DFT results

Calculations on an H atom (neighbours Zn at 1.72 Å (which has 3 O), Zn at 1.72 Å (4 O); nearest O at 2.55 and 2.61 Å) at an O vacancy holding two H (charge 0; as two H on metals; the missing O was bonded to 1 Ga and 3 Zn; nearest metals Zn at 1.7 Å, Zn at 1.9 Å, Zn at 2.5 Å, Ga at 3.1 Å and In at 3.4 Å) in a-InGaZnO₄ with HSE06 on r²SCAN geometries (remark: such values missed their lab check, which had only other elements; a learned potential made the glass; the sign means little, as η is near 1) yield a C_Q(²H) of -0.033 MHz and an asymmetry parameter of the nuclear quadrupole interaction of 0.99.
Calculations on an H atom (of a hydroxyl; nearest O at 0.994 and 1.69 Å; its O has Ga at 1.86 Å (which has 4 O), Ga at 1.96 Å (5 O)) at interstitial H (charge +1; as a hydroxyl; nearest metals Ga at 2.4 Å, Ga at 2.5 Å, Ga at 2.6 Å, Ga at 2.7 Å and Ga at 3.2 Å) in amorphous Ga2O3 with HSE06 on r²SCAN geometries (remark: such values missed their lab check, which had only other elements; a learned potential made the glass) yield a C_Q(²H) of 0.205 MHz and an asymmetry parameter of the nuclear quadrupole interaction of 0.05.
With HSE06 on r²SCAN geometries, we obtain for an H atom (neighbours Ga at 1.64 Å (which has 3 O), Zn at 1.86 Å (3 O); nearest O at 2.75 and 2.87 Å) at an O vacancy holding one H (charge +1; as H on metal; the missing O was bonded to 1 In, 1 Ga and 1 Zn; nearest metals Ga at 1.8 Å, Zn at 2.0 Å, In at 2.5 Å, Zn at 3.3 Å and In at 3.8 Å) in amorphous oxide with a metal composition of In:Ga:Zn = 5:1:6 (remark: such values missed their lab check, which had only other elements; a learned potential made the glass) a C_Q(²H) of 0.064 MHz and an asymmetry parameter of the nuclear quadrupole interaction of 0.40.
Calculations on an H atom (neighbours In at 2.05 Å (which has 5 O), In at 2.14 Å (5 O), In at 2.22 Å (5 O); nearest O at 2.65 and 2.65 Å) at an O vacancy holding two H (charge +2; as one H on metal and a hydroxyl; the missing O was bonded to 3 In and 1 Ga; nearest metals In at 2.2 Å, In at 2.2 Å, In at 2.3 Å, Ga at 2.4 Å and In at 3.1 Å) in amorphous oxide with a metal composition of In:Ga:Zn = 4:1:1 with LAK on r²SCAN geometries (remark: such values missed their lab check, which had only other elements; a learned potential made the glass) yield a C_Q(²H) of 0.025 MHz and an asymmetry parameter of the nuclear quadrupole interaction of 0.77.
Calculations on an H atom (neighbours Zn at 1.74 Å (which has 3 O), Zn at 1.78 Å (3 O), In at 2.27 Å (4 O); nearest O at 2.60 and 2.77 Å) at an O vacancy holding one H (charge -1; as H on metal; the missing O was bonded to 2 In and 2 Zn; nearest metals Zn at 1.8 Å, Zn at 1.9 Å, In at 2.1 Å, In at 2.5 Å and Zn at 3.6 Å) in amorphous oxide with a metal composition of In:Ga:Zn = 4:2:3 with HSE06 on r²SCAN geometries (remark: such values missed their lab check, which had only other elements; a learned potential made the glass; it may ionize in a larger cell; metals trap two of the electrons, and in HSE06 such forms are almost never as stable as charge +1) yield a C_Q(²H) of -0.038 MHz and an asymmetry parameter of the nuclear quadrupole interaction of 0.86.
With LAK on r²SCAN geometries, we obtain for an H atom (neighbours In at 1.93 Å (which has 4 O), In at 2.05 Å (5 O); nearest O at 2.58 and 2.70 Å) at an O vacancy holding two H (charge 0; as two H on metals; the missing O was bonded to 2 In and 2 Zn; nearest metals In at 2.2 Å, In at 2.2 Å, Zn at 2.6 Å, Zn at 3.1 Å and In at 3.7 Å) in amorphous oxide with a metal composition of In:Ga:Zn = 2:1:2 (remark: such values missed their lab check, which had only other elements; a learned potential made the glass) a C_Q(²H) of -0.028 MHz and an asymmetry parameter of the nuclear quadrupole interaction of 0.59.
Calculations on an H atom (neighbours Zn at 1.75 Å (which has 3 O), Zn at 2.06 Å (4 O), In at 2.13 Å (5 O); nearest O at 2.77 and 2.78 Å) at an O vacancy holding one H (charge +1; as H on metal; the missing O was bonded to 2 In and 2 Zn; nearest metals Zn at 2.0 Å, Zn at 2.1 Å, In at 2.1 Å, In at 2.4 Å and Zn at 3.4 Å) in amorphous In-Zn oxide (In:Zn = 1:2) with HSE06 on r²SCAN geometries (remark: such values missed their lab check, which had only other elements; a learned potential made the glass; the sign means little, as η is near 1) yield a C_Q(²H) of -0.030 MHz and an asymmetry parameter of the nuclear quadrupole interaction of 0.95.
Calculations on an H atom (neighbours In at 1.82 Å (which has 4 O), In at 1.86 Å (5 O); nearest O at 2.43 and 2.60 Å) at interstitial H (charge -1; as H on metal; nearest metals In at 1.8 Å, In at 1.9 Å, In at 3.2 Å, In at 3.3 Å and In at 3.4 Å) in a-In₂O₃ with LAK on r²SCAN geometries (remark: such values missed their lab check, which had only other elements; a learned potential made the glass; usually not the lowest form at this charge; includes a lasting rearrangement of the glass) yield a C_Q(²H) of 0.087 MHz and an asymmetry parameter of the nuclear quadrupole interaction of 0.09.
With LAK on r²SCAN geometries, we obtain for an H atom (neighbours In at 1.79 Å (which has 4 O), In at 2.29 Å (5 O); nearest O at 2.93 and 2.99 Å) at an O vacancy holding one H (charge +1; as H on metal; the missing O was bonded to 2 In and 1 Zn; nearest metals In at 2.0 Å, Zn at 2.1 Å, In at 2.2 Å, In at 3.1 Å and Zn at 3.7 Å) in a-InZnO (In:Zn = 1:1) (remark: such values missed their lab check, which had only other elements; a learned potential made the glass) a C_Q(²H) of 0.060 MHz and an asymmetry parameter of the nuclear quadrupole interaction of 0.13.
Calculations on an H atom (of a hydroxyl; nearest O at 0.981 and 2.04 Å; its O has In at 2.15 Å (which has 5 O), In at 2.25 Å (5 O), In at 2.35 Å (4 O)) at interstitial H (charge -1; as a hydroxyl; nearest metals In at 2.5 Å, In at 2.7 Å, Zn at 2.7 Å, In at 2.8 Å and Ga at 3.0 Å) in amorphous oxide with a metal composition of In:Ga:Zn = 2:1:1 with LAK on r²SCAN geometries (remark: such values missed their lab check, which had only other elements; a learned potential made the glass; metals trap two of the electrons, and in HSE06 such forms are almost never as stable as charge +1; includes a lasting rearrangement of the glass) yield a C_Q(²H) of 0.248 MHz and an asymmetry parameter of the nuclear quadrupole interaction of 0.05.
Calculations on an H atom (neighbours Ga at 1.70 Å (which has 3 O), Ga at 1.70 Å (3 O); nearest O at 2.69 and 2.73 Å) at an O vacancy holding one H (charge +1; as H on metal; the missing O was bonded to 1 In and 2 Ga; nearest metals Ga at 1.7 Å, Ga at 1.9 Å, In at 2.2 Å, Ga at 3.4 Å and In at 3.4 Å) in amorphous oxide with a metal composition of In:Ga:Zn = 1:4:1 with r2SCAN (remark: such values missed their lab check, which had only other elements; a learned potential made the glass) yield a C_Q(²H) of 0.076 MHz and an asymmetry parameter of the nuclear quadrupole interaction of 0.20.
Calculations on an H atom (of a hydroxyl; nearest O at 0.973 and 2.33 Å; its O has Ga at 1.89 Å (which has 4 O), Ga at 2.00 Å (5 O)) at an O vacancy holding two H (charge +2; as one H on metal and a hydroxyl; the missing O was bonded to 4 Ga; nearest metals Ga at 1.8 Å, Ga at 2.0 Å, Ga at 2.2 Å, Ga at 2.2 Å and Ga at 3.3 Å) in a-InGaO (In:Ga = 1:2) with HSE06 on r²SCAN geometries (remark: such values missed their lab check, which had only other elements; a learned potential made the glass) yield a C_Q(²H) of 0.275 MHz and an asymmetry parameter of the nuclear quadrupole interaction of 0.12.
Calculations on an H atom (neighbours Zn at 1.66 Å (which has 3 O), Zn at 1.72 Å (2 O), Zn at 2.11 Å (3 O); nearest O at 2.70 and 2.81 Å) at an O vacancy holding two H (charge 0; as two H on metals; the missing O was bonded to 4 Zn; nearest metals Zn at 1.7 Å, Zn at 1.8 Å, Zn at 2.8 Å, Zn at 2.9 Å and Zn at 3.7 Å) in amorphous Ga-Zn oxide (Ga:Zn = 1:5) with LAK on r²SCAN geometries (remark: such values missed their lab check, which had only other elements; a learned potential made the glass) yield a C_Q(²H) of 0.064 MHz and an asymmetry parameter of the nuclear quadrupole interaction of 0.27.
With LAK on r²SCAN geometries, we obtain for an H atom (neighbours In at 1.85 Å (which has 4 O), In at 2.01 Å (4 O); nearest O at 2.58 and 2.63 Å) at an O vacancy holding one H (charge +1; as H on metal; the missing O was bonded to 4 In; nearest metals In at 2.2 Å, In at 2.2 Å, In at 2.5 Å, In at 3.1 Å and Zn at 3.4 Å) in amorphous oxide with a metal composition of In:Ga:Zn = 10:1:1 (remark: such values missed their lab check, which had only other elements; a learned potential made the glass) a C_Q(²H) of 0.054 MHz and an asymmetry parameter of the nuclear quadrupole interaction of 0.41.
With r2SCAN, we obtain for an H atom (of a hydroxyl; nearest O at 1.010 and 1.61 Å; its O has Ga at 2.10 Å (which has 5 O), Ga at 2.10 Å (3 O), Ga at 2.13 Å (5 O)) at interstitial H (charge -1; as a hydroxyl; nearest metals Ga at 2.4 Å, Ga at 2.4 Å, Ga at 2.5 Å, Ga at 2.5 Å and Ga at 2.6 Å) in a-GaZnO (Ga:Zn = 2:1) (remark: such values missed their lab check, which had only other elements; a learned potential made the glass; metals trap two of the electrons, and in HSE06 such forms are almost never as stable as charge +1) a C_Q(²H) of 0.168 MHz and an asymmetry parameter of the nuclear quadrupole interaction of 0.06.
With r2SCAN, we obtain for an H atom (neighbours Ga at 1.63 Å (which has 3 O), In at 2.03 Å (5 O); nearest O at 2.67 and 2.78 Å) at an O vacancy holding one H (charge +1; as H on metal; the missing O was bonded to 3 In and 1 Ga; nearest metals Ga at 1.7 Å, In at 2.2 Å, In at 2.5 Å, Ga at 3.3 Å and In at 3.4 Å) in amorphous In-Ga oxide (In:Ga = 3:1) (remark: such values missed their lab check, which had only other elements; a learned potential made the glass) a C_Q(²H) of 0.068 MHz and an asymmetry parameter of the nuclear quadrupole interaction of 0.33.
With r2SCAN, we obtain for an H atom (neighbours Ga at 1.59 Å (which has 3 O), In at 2.17 Å (5 O); nearest O at 2.72 and 2.76 Å) at an O vacancy holding one H (charge +1; as H on metal; the missing O was bonded to 2 In, 1 Ga and 1 Zn; nearest metals Ga at 1.9 Å, In at 2.4 Å, In at 2.5 Å, Zn at 2.6 Å and In at 3.4 Å) in amorphous oxide with a metal composition of In:Ga:Zn = 3:1:1 (remark: such values missed their lab check, which had only other elements; a learned potential made the glass) a C_Q(²H) of 0.082 MHz and an asymmetry parameter of the nuclear quadrupole interaction of 0.04.
Calculations on an H atom (neighbours Ga at 1.53 Å (which has 3 O); nearest O at 2.23 and 2.44 Å) at an O vacancy holding one H (charge +1; as H on metal; the missing O was bonded to 3 Ga; nearest metals Ga at 2.0 Å, Ga at 2.2 Å, Ga at 2.7 Å, Ga at 3.0 Å and Ga at 3.3 Å) in a-InGaO (In:Ga = 1:5) with HSE06 on r²SCAN geometries (remark: such values missed their lab check, which had only other elements; a learned potential made the glass; includes a lasting rearrangement of the glass) yield a C_Q(²H) of 0.077 MHz and an asymmetry parameter of the nuclear quadrupole interaction of 0.17.
With r2SCAN, we obtain for an H atom (of a hydroxyl; nearest O at 0.986 and 1.91 Å; its O has In at 2.08 Å (which has 5 O), In at 2.28 Å (4 O), Zn at 2.29 Å (5 O)) at interstitial H (charge -1; as a hydroxyl; nearest metals Zn at 2.3 Å, In at 2.5 Å, In at 2.8 Å, Zn at 2.8 Å and Ga at 3.1 Å) in amorphous oxide with a metal composition of In:Ga:Zn = 1:1:2 (remark: such values missed their lab check, which had only other elements; a learned potential made the glass; it may ionize in a larger cell; metals trap two of the electrons, and in HSE06 such forms are almost never as stable as charge +1; includes a lasting rearrangement of the glass) a C_Q(²H) of 0.235 MHz and an asymmetry parameter of the nuclear quadrupole interaction of 0.06.
With r2SCAN, we obtain for an H atom (neighbours Zn at 1.64 Å (which has 4 O), Zn at 1.69 Å (3 O); nearest O at 2.72 and 2.73 Å) at interstitial H (charge -1; as H on metal; nearest metals Zn at 1.6 Å, Zn at 1.7 Å, Zn at 2.7 Å, Zn at 3.0 Å and Zn at 3.0 Å) in amorphous oxide with a metal composition of In:Ga:Zn = 1:3:6 (remark: such values missed their lab check, which had only other elements; a learned potential made the glass; usually not the lowest form at this charge; the sign means little, as η is near 1) a C_Q(²H) of 0.047 MHz and an asymmetry parameter of the nuclear quadrupole interaction of 0.92.
With LAK on r²SCAN geometries, we obtain for an H atom (neighbours In at 1.86 Å (which has 5 O), In at 1.96 Å (4 O); nearest O at 2.52 and 2.77 Å) at an O vacancy holding one H (charge +1; as H on metal; the missing O was bonded to 3 In and 1 Zn; nearest metals In at 2.0 Å, In at 2.2 Å, Zn at 2.2 Å, In at 2.7 Å and In at 3.5 Å) in amorphous oxide with a metal composition of In:Ga:Zn = 5:1:3 (remark: such values missed their lab check, which had only other elements; a learned potential made the glass) a C_Q(²H) of 0.067 MHz and an asymmetry parameter of the nuclear quadrupole interaction of 0.09.